Simulation summary

When the reaction HfH(cyclo[CCHCHCHCH])CpCl* → HfH(cyclo[CCHCHCHCH])(Cp)* + Cl* on Hf/N-terminated HfN(100) is calculated with r2SCAN+rVV10//rev-vdW-DF2 (remark: the same calculation in rev-vdW-DF2 missed its lab check), the activation barrier from the adsorbed reactant is 0.25 eV. We ran rev-vdW-DF2 on N2H4 adsorbed on Mo(110) precovered with 3.6 PF3 per nm² (1.12 nm² cell) (remark: this method missed its lab check on clean surfaces) and found that its adsorption energy (negative if bound) is -2.38 eV and its change in adsorption energy from the clean surface (positive if weaker) is -0.65 eV. We ran HSE on Y at the In position in zinc-blende InP (F-43m, #216) (most favourable atomic arrangement for each defect charge) and found that its change in formation energy at a hydrostatic volume change of -1.5% (charge 0) is 74 meV, its change in formation energy at a hydrostatic volume change of +1.5% (charge 0) is -71 meV, its change in formation energy at -2% biaxial strain in the (001) plane (charge 0) is 77 meV, its change in formation energy at +2% biaxial strain in the (001) plane (charge 0) is -101 meV, its change in formation energy at -1% strain under uniaxial stress along [110] (charge 0) is 20 meV and its change in formation energy at +1% strain under uniaxial stress along [110] (charge 0) is -24 meV. When vacancy-assisted Mg migration in Ti3SiC2 (P6_3/mmc, #194) (substitutional on the Si site, paired with V_Si) is calculated with PBEsol on r2SCAN geometries (remark: the same calculation in r2SCAN missed its lab check; diffusion in real samples may be far faster), the activation energy of diffusion with equilibrium vacancies (against bulk Si) is 3.61 eV. We ran GGA-PBEsol on a 5-atom manganese nucleus on clean θ-TaN(0001) (Ta-terminated) (most stable structure that is 3D or stands on the surface) (remark: the heaped form may be barely stable, or a saddle) and found that its shortest Mn-Mn distance within the cluster is 2.21 Å, its shortest distance to a surface Ta atom is 2.39 Å, its net Bader charge on the cluster is -0.75 e, its net Hirshfeld spin moment on the cluster is 1.2 μB and its adhesion energy against the free cluster frozen in this shape (positive if bound) is 11.82 eV. When the adsorbed product of the step O-H* + O-WF5* → (O)2WF4* + HF (earlier: WF6 binds at O-H and loses F as HF) on InGaZnO4 (amorphous, 6.9 surface OH per nm²) (surface concentration Γ = 0.86 nm⁻²) is calculated with r2SCAN on r2SCAN+rVV10 geometries (remark: one small patch, and a learned potential made the glass; the surface is metastable, as it has a lower form; the product may have lower forms), the shift of the vacuum level by the adsorbate (relative to the adsorbate-free surface) is 0.44 eV. When the etch step *YF3 + HF(g) → *YF3-F + H (on 1 O), where F is shared with Y (HF splitting its H-F bond) on fluorinated bixbyite Y2O3(111), with 9.3 F per nm² (simulation box with 1.94 nm² in-plane area) is calculated with transition-state theory on HSE06-D3(BJ)//r2SCAN+rVV10 (remark: not checked against measurements; the surface has many forms, and lower ones may exist), the log10 of the rate of crossing the barrier in s⁻¹ (from the gas at 1 Torr, per free site, 250 °C) is 0.1, the log10 of the rate of crossing the barrier in s⁻¹ (from the gas at 1 Torr, per free site, 600 °C) is 1.2, the log10 of the rate constant of crossing the barrier in s⁻¹ (from the adsorbed state, 25 °C) is -5.0, the log10 of the rate constant of crossing the barrier in s⁻¹ (from the adsorbed state, 250 °C) is 2.7 and the log10 of the rate constant of crossing the barrier in s⁻¹ (from the adsorbed state, 600 °C) is 6.8. When the band of the O-H stretch of OH bonded to two Hf (the higher in wavenumber of 2 such; one mode per cell) at the reacting site before the step O-H* + O-HfCl3* → (O)2HfCl2* + HCl (earlier: HfCl4 binds at O-H and loses Cl as HCl) on amorphous HfO2 with 6.7 OH per nm² (1.2 nm² cell) is calculated with r2SCAN+rVV10 (remark: not checked against measurements; one small patch, and a learned potential made the glass), the infrared intensity (per cell, field normal to the surface) is 22 km/mol. We ran r2SCAN+rVV10 on one Ti atom on free-standing pristine monolayer 1H-WSe2, at 2% biaxial tension (at its deepest site) (remark: at its deepest site the atom has taken the place of one W, which it pushed off) and found that its distance from the sheet's mid-plane is 0.00 Å, its Bader charge of Ti is 1.41 e, its Hirshfeld moment of Ti is 0.00 μB, its net spin moment is 0.0 μB, its shortest Ti-Se distance is 2.41 Å and its shortest Ti-W distance is 2.44 Å. When the Ga–C complex (Ga_In–C_O) in bixbyite In2O3 (Ia-3, #206) (charge +3, spin 1/2, on the In site with 6 O at a mean 2.19 Å, about C1 symmetry, nucleus: O with 4 In at 2.13 to 2.34 Å, 2.13 Å from the atom with the most spin) is calculated with HSE (remark: probably depends on the cell's size), the principal ¹⁷O hyperfine value (smallest in size) is -73.2 MHz, the principal ¹⁷O hyperfine value (middle in size) is -74.0 MHz, the principal ¹⁷O hyperfine value (largest in size) is -84.5 MHz and the core-polarization part of the isotropic ¹⁷O hyperfine coupling is 0.80 MHz. We ran HSE on Zn in an interstitial position in zinc-blende Si0.5Ge0.5 (an ordered alloy, charge +1, spin 1/2, about Td symmetry, nucleus: Si with 4 Ge at 2.40 Å, 9.91 Å from the atom with the most spin, mean of 12 alike) (remark: the isotropic part lacks core polarization) and found that its isotropic ²⁹Si hyperfine coupling a is -3.37 MHz and its axial ²⁹Si hyperfine coupling b (A∥ = a + 2b) is -0.38 MHz. We ran HSE06 on r2SCAN geometries on a Ga atom (bonded to 4 O and 1 H; to 4 O without the defect; 1.81 Å from the defect) at an O vacancy holding one H (charge +1; as H on metal; the missing O was bonded to 3 Ga; nearest metals Ga at 1.8 Å, Ga at 1.9 Å, Ga at 2.8 Å, Ga at 3.5 Å and Ga at 3.7 Å) in amorphous ternary oxide containing gallium and zinc in a mole ratio of 2 to 1 (remark: such values missed their lab check; a learned potential made the glass; includes a lasting rearrangement of the glass) and found that its quadrupole coupling C_Q of ⁷¹Ga is -29.7 MHz.